the gas-phase oxidative addition Ru(C2H5)Cp(CO) + HI → RuH(C2H5)CpI(CO); r2SCAN-D4//ωB97X-D3(BJ) (remark: the same calculation in ωB97M-V missed its lab check on activation energies); 298 K activation enthalpy for the singlet channel measured from the separated-reactant asymptote: 14.5 kJ/mol
gas-phase silylation reaction Nb(CH₃O)₅ + Si₂H₆ → Nb(CH₃O)₄(SiH₃) + SiH₃OCH₃; ωB97M-V//ωB97X-D3(BJ) (remark: not checked against measurements); 298 K activation enthalpy for the singlet channel measured from the separated-reactant asymptote: 74.1 kJ/mol
Rh(CH₂CHCH₂)(CO)₂ + HI → RhH(CH₂CHCH₂)I(CO)₂ (gas phase, oxidative addition); PBE0-D3(BJ)//ωB97X-D3(BJ) (remark: the same calculation in ωB97M-V missed its lab check on activation energies; part of the path wasn't followed, so the barrier may be higher); 298 K activation enthalpy for the singlet channel measured from the separated-reactant asymptote: -12.5 kJ/mol
WOF₄ + CH₃OH → WO(CH₃O)F₃ + HF (gas-phase protonolysis); ωB97M-V//ωB97X-D3(BJ) (remark: this method missed its lab check on activation energies; the saddle lies below the separated products); 298 K activation enthalpy for the singlet channel measured from the separated-reactant asymptote: -4.4 kJ/mol
SiCl(CH₃)₃ + SiH₃N(CH₃)₂ → SiCl(CH₃)₂(N(CH₃)₂) + SiH₃CH₃ (ligand exchange, gas phase); r2SCAN-D4//ωB97X-D3(BJ) (remark: not checked against measurements); 298 K activation enthalpy for the singlet channel measured from the separated-reactant asymptote: 172.9 kJ/mol
gas-phase reaction B(OiPr)3 + H2S → B(OiPr)2(SH) + iPrOH; ωB97M-V//PBE0-D3(BJ) (remark: not checked against measurements; the barrier from the reactants' complex may be much higher); one-step enthalpic barrier at 298 K, measured from the isolated reactants: 114.3 kJ/mol; Gibbs free energy of activation at 298 K and 1 bar (one step, relative to separated reactants): 160 kJ/mol; Gibbs free energy of activation at 500 K and 1 bar (one step, relative to separated reactants): 192 kJ/mol; Gibbs free energy of activation at 700 K and 1 bar (one step, relative to separated reactants): 223 kJ/mol
the gas-phase reaction GeCl3(NHEt) → GeCl3(NH2) + C2H4; CCSD(T)//PBE0-D3(BJ) (remark: not checked against measurements); one-step enthalpic barrier at 298 K: 301.2 kJ/mol
the gas-phase reaction Hf(MeCp)2Me(OMe) + H2O → Hf(MeCp)2Me(OH) + MeOH; PBE0-D3(BJ) (remark: not checked against measurements; the barrier from the reactants' complex may be much higher); one-step enthalpic barrier at 298 K, measured from the isolated reactants: 20.0 kJ/mol; S(TS) − ΣS(separated reactants) at 298 K and 1 bar, one step: -173 J/(mol K)